DFT results

formula  symmetry  theory  result
triclinic Cr(PO4)F  P-1, #2  r²SCAN + spin-orbit coupling  magnetocrystalline anisotropy K 0.061 MJ/m³; MCA energy 0.031 meV per magnetic atom
trigonal Ti3VIr2  P-3m1, #164  r²SCAN + spin-orbit coupling  magnetocrystalline anisotropy K 0.48 MJ/m³; MCA energy 0.26 meV per magnetic atom
tetragonal KSr2Cr2F11  I4/mmm, #139  r²SCAN + spin-orbit coupling  magnetocrystalline anisotropy K -0.031 MJ/m³; MCA energy -0.023 meV per magnetic atom
tetragonal Ti5Co4Ni  P4/mmm, #123  r²SCAN + spin-orbit coupling  magnetocrystalline anisotropy K -0.061 MJ/m³; MCA energy -0.013 meV per magnetic atom
hexagonal CmF3  P6_3/mmc, #194  r²SCAN + spin-orbit coupling  magnetocrystalline anisotropy K -3.94 MJ/m³; MCA energy -1.3 meV per magnetic atom
tetragonal CoCuZnGa  P4mm, #99  r²SCAN + spin-orbit coupling  magnetocrystalline anisotropy K 0.27 MJ/m³; MCA energy 0.083 meV per magnetic atom
hexagonal Y2Co3Ga  P6_3/mmc, #194  r²SCAN + spin-orbit coupling  magnetocrystalline anisotropy K -0.51 MJ/m³; MCA energy -0.11 meV per magnetic atom
tetragonal Ni9AlGe2  P4/mmm, #123  r²SCAN + spin-orbit coupling  magnetocrystalline anisotropy K 0.098 MJ/m³; MCA energy 0.016 meV per magnetic atom
Pt2CrSe6  C2/m  r²SCAN + spin-orbit coupling  magnetocrystalline anisotropy K 1.03 MJ/m³; MCA energy 1.3 meV per magnetic atom
orthorhombic Cr5Ga  Cmmm, #65  r²SCAN + spin-orbit coupling  magnetocrystalline anisotropy K 0.025 MJ/m³; MCA energy 0.0025 meV per magnetic atom
Hf3FeIr2  Cmmm  r²SCAN + spin-orbit coupling  magnetocrystalline anisotropy K 1.08 MJ/m³; MCA energy 0.69 meV per magnetic atom
orthorhombic VFe14Zn  Cmmm, #65  r²SCAN + spin-orbit coupling  magnetocrystalline anisotropy K 0.32 MJ/m³; MCA energy 0.026 meV per magnetic atom; anisotropy field 0.39 T; κ (magnetic hardness) 0.31; theoretical maximum energy product 522 kJ/m³
orthorhombic MnRu3  Imm2, #44  r²SCAN + spin-orbit coupling  magnetocrystalline anisotropy K 0.62 MJ/m³; MCA energy 0.21 meV per magnetic atom
orthorhombic Zr2Co2In  Cmmm, #65  r²SCAN + spin-orbit coupling  magnetocrystalline anisotropy K 0.48 MJ/m³; MCA energy 0.13 meV per magnetic atom
orthorhombic WCrCoIr  Pmmm, #47  r²SCAN + spin-orbit coupling  magnetocrystalline anisotropy K 9.24 MJ/m³; MCA energy 1.5 meV per magnetic atom; anisotropy field 110 T; κ (magnetic hardness) 16.70; theoretical maximum energy product 8 kJ/m³
monoclinic CrOSe  C2/m, #12  r²SCAN + spin-orbit coupling  magnetocrystalline anisotropy K 0.15 MJ/m³; MCA energy 0.044 meV per magnetic atom
tetragonal Sc2FeCuC  P4/mmm, #123  r²SCAN + spin-orbit coupling  magnetocrystalline anisotropy K -0.11 MJ/m³; MCA energy -0.053 meV per magnetic atom
tetragonal MgCrRh6  P4/mmm, #123  r²SCAN + spin-orbit coupling  magnetocrystalline anisotropy K -0.26 MJ/m³; MCA energy -0.18 meV per magnetic atom
monoclinic Mg2CrNb2O8  C2/c, #15  r²SCAN + spin-orbit coupling  magnetocrystalline anisotropy K 0.016 MJ/m³; MCA energy 0.015 meV per magnetic atom
orthorhombic CrPd4Au  Pmmm, #47  r²SCAN + spin-orbit coupling  magnetocrystalline anisotropy K 0.31 MJ/m³; MCA energy 0.18 meV per magnetic atom
Sr2Fe2Si2C  C2/m  r²SCAN + spin-orbit coupling  magnetocrystalline anisotropy K 0.094 MJ/m³; MCA energy 0.039 meV per magnetic atom
tetragonal Y4CoAg3  P4/mmm, #123  r²SCAN + spin-orbit coupling  magnetocrystalline anisotropy K -0.050 MJ/m³; MCA energy -0.057 meV per magnetic atom
monoclinic SrCrVO5  C2/c, #15  r²SCAN + spin-orbit coupling  magnetocrystalline anisotropy K 0.032 MJ/m³; MCA energy 0.020 meV per magnetic atom
MnRhPdGe  I-4m2  r²SCAN + spin-orbit coupling  magnetocrystalline anisotropy K 0.32 MJ/m³; MCA energy 0.11 meV per magnetic atom